Computed values

Q: What does PET-MAD-S 1.6 (machine-learned potential) give for BaRa$_{2}$PbF$_{8}$ in P4/mmm, No. 123?
A: The G$_{H}$ is 23.44 GPa, the isotropic Young's modulus in the Voigt–Reuss–Hill (VRH) scheme is 61.99 GPa, the largest normal-mode wavenumber at the simulation cell's Brillouin-zone center is 284.1 cm^-1, the mixing enthalpy with respect to Pm$\bar{3}$m BaRa$_{3}$F$_{8}$ and Pm$\bar{3}$m BaPb$_{3}$F$_{8}$ is -9.449 meV atom⁻¹, the Hill-averaged Poisson ratio is 0.322 and the longitudinal sound speed in the polycrystalline material is 3.722 km s⁻¹.

Task: estimate the PET-OMat-S (machine-learned potential) result for Ti$_{3}$AlCo$_{4}$ in Im$\bar{3}$m, No. 229.
Answer: G$_{H}$ 83.28 GPa, isotropic Young's modulus in the Voigt–Reuss–Hill (VRH) scheme 213.3 GPa, largest normal-mode wavenumber at the simulation cell's Brillouin-zone center 319.3 cm^-1, mixing enthalpy with respect to Pm$\bar{3}$m TiCo and Pm$\bar{3}$m AlCo -32.38 meV atom⁻¹, Hill-averaged Poisson ratio 0.281 and longitudinal sound speed in the polycrystalline material 6.458 km s⁻¹